crystal & system & functional & remark & maximum cross-section σ$_{max}$ of the 1st of 3 O K-edge absorption peaks [Mb] & O K-edge absorption cross section at the 2nd of 3 peaks [Mb] & absolute height of the 3rd of 3 oxygen K-edge absorption peaks [Mb] \\
\hline
a-InGaZnO$_4$ (low density, 4.75 g/cc) & O atom (neighbours Ga at 1.89 Å (which has 4 O), Ga at 1.90 Å (4 O), In at 2.15 Å (5 O)), pristine, quenched model 2, 1 eV broadening, energies calibrated against the measured ZnO peak & LAK with a full core hole on r2SCAN geometries & not checked against measurements; a learned potential made the glass & 1.10 & 0.97 & 0.75 \\